- Pd2Ge (Pnma): DFT-PBE near-Fermi-level density of states (DOS, window half-width ≈ 0.4 eV) 0.222 states/eV per atom
- Ba2FeNbO6 (P4/mmm), spins alternating (001) planes: DFT-PBE near-Fermi-level density of states (DOS, window half-width ≈ 0.4 eV) 0.200 states/eV per atom, largest local magnetic moment (spin contribution) 3.545 μB, energy relative to the ferromagnetically initialized state -8.78 meV per Fe atom
- Cu2Ga2HfSnO8 (Imm2): DFT-r2SCAN near-Fermi-level density of states (DOS, window half-width ≈ 0.4 eV) 0.228 states/eV per atom, spin polarization around the Fermi energy -65.60 %, largest local magnetic moment (spin contribution) 0.195 μB
- Nb3WO8 (Immm): SCAN near-Fermi-level density of states (DOS, window half-width ≈ 0.4 eV) 0.406 states/eV per atom
- ordered ReSe1.5Te0.5 (P3m1): PW91 near-Fermi-level density of states (DOS, window half-width ≈ 0.4 eV) 0.774 states/eV per atom, largest local magnetic moment (spin contribution) 0.003 μB
- TaMo5N6 (P-6m2): LAK near-Fermi-level density of states (DOS, window half-width ≈ 0.4 eV) 0.507 states/eV per atom
- ReSeO6 (P6/mmm): DFT-PBE (remark: doubtful) near-Fermi-level density of states (DOS, window half-width ≈ 0.4 eV) 0.192 states/eV per atom
- TiRuO4 (P21/c), +2% biaxial strain in the (010) plane: DFT (LDA) near-Fermi-level density of states (DOS, window half-width ≈ 0.4 eV) 0.686 states/eV per atom, largest local magnetic moment (spin contribution) 0.001 μB
- Cu2CoAl (P-3m1), +1.5% uniaxial strain parallel to [0001]: DFT-PBEsol near-Fermi-level density of states (DOS, window half-width ≈ 0.4 eV) 0.706 states/eV per atom, largest local magnetic moment (spin contribution) 1.717 μB
- ordered TiSe0.75Te1.25 (P3m1): rev-vdW-DF2 near-Fermi-level density of states (DOS, window half-width ≈ 0.4 eV) 0.607 states/eV per atom
- InGa5N3Sb3 (Cm): rSCAN near-Fermi-level density of states (DOS, window half-width ≈ 0.4 eV) 0.193 states/eV per atom
- Mo3ReS4Se4 (P3m1), (0001) biaxial strain, ε = +1%: GFN1-xTB (tight binding) (remark: doubtful: it relaxed to a cell whose proportions differ from the given one's by over 8%) near-Fermi-level density of states (DOS, window half-width ≈ 0.4 eV) 0.269 states/eV per atom, energy relative to the unstrained structure 1.697 meV/atom, mean in-plane normal stress in the tension-positive convention 1.596 GPa
- Mn3PtN (P-4m2), -2.4% biaxial strain in the (001) plane: DFT (LDA) near-Fermi-level density of states (DOS, window half-width ≈ 0.4 eV) 0.967 states/eV per atom, largest local magnetic moment (spin contribution) 2.379 μB
- TiNbCN (Cm): DFT-r2SCAN near-Fermi-level density of states (DOS, window half-width ≈ 0.4 eV) 0.330 states/eV per atom
- Ag3Cu4Al5 (Cmm2), at 10 GPa: DFT-PBEsol (remark: doubtful) near-Fermi-level density of states (DOS, window half-width ≈ 0.4 eV) 0.273 states/eV per atom
- ordered In0.5Ga0.25Al0.25O (P-31m), (0001) plane strained biaxially by -1.5%, remaining dimensions unchanged: DFT-PBE (remark: doubtful) near-Fermi-level density of states (DOS, window half-width ≈ 0.4 eV) 0.036 states/eV per atom